Crystal	System	Functional	Remark	Eth (thermochemical, 0 K) [eV]
gas-phase dissociative electron attachment e⁻ + SiMe3(NEt2) → SiMe2(NEt2) + CH3⁻	-	r2SCAN-D4//ωB97X-D3(BJ)	not checked against measurements	3.65
e + Co(C2H4)2 → C2H4 + Co(C2H4)+ + 2e (dissociative ionization, gas phase)	-	ωB97M-V//ωB97X-D3(BJ)	not checked against measurements; unsure, as CCSD(T) disagrees; the double hybrid and the other functionals disagree; spin-contaminated	7.65
e + Ga(GeH3)Cl2 → GeH3 + GaCl2+ + 2e (dissociative ionization, gas phase)	-	PBE0-D3(BJ)//ωB97X-D3(BJ)	not checked against measurements	10.96
loss of I⁻ from SiH2BrI on gas-phase electron attachment to leave neutral SiH2Br	-	ωB97M-V//ωB97X-D3(BJ)	not checked against measurements	0.17
gas-phase dissociative electron attachment e⁻ + InMe(OH) → In(OH) + CH3⁻	-	PBE0-D3(BJ)//ωB97X-D3(BJ)	not checked against measurements	0.76
e + SiH3(NC4H8) → H + SiH2(NC4H8)+ + 2e (dissociative ionization, gas phase)	ligand: pyrrolidino	ωB97M-V//ωB97X-D3(BJ)	not checked against measurements	9.86
gas-phase dissociative ionization e⁻ + RhCp(NMe3) → RhCp + NMe3⁺ + 2 e⁻	-	ωB97M-V//ωB97X-D3(BJ)	not checked against measurements	8.83
gas-phase ion-pair formation e⁻ + InMe2(NCO) → InMe(NCO)⁺ + CH3⁻ + e⁻	-	r2SCAN-D4//ωB97X-D3(BJ)	not checked against measurements	9.57